{"compound": "wurtzite AlN", "system": "nitrogen vacancy complexed with sulfur at the nitrogen position (V_N–S_N), spin-1/2 center with charge +1 and roughly C1 symmetry", "method": "DD-PBE0 on HSE06 geometries", "net spin magnetization summed over all Al sites [electrons]": 0.71, "net spin magnetization summed over all N sites [electrons]": 0.28, "net spin magnetization summed over all S sites [electrons]": 0.01}